Calculated properties

Task: estimate the r2SCAN+rVV10//rev-vdW-DF2 result for gaseous Ag2(thd)2(PEt3)2 in the saturated vapor over solid Ag2(thd)2(PEt3)2 (molecular crystal, space group P-1, 2 formula units per primitive cell) (remark: the same calculation in rev-vdW-DF2 missed its lab check on differences between like compounds; melting and decomposition are ignored; a very soft mode may overstate the entropy and pressure).
Answer: gas-phase mole fraction at the 1 Torr saturation temperature 0.00034